DFT results

| formula | symmetry | system | method | magnetic moment per atom [μB/atom] |
|---|---|---|---|---|
| ZrVAs2 | P63mc | on the lattice of ZrTiAs2 | AM05 | 0.34 |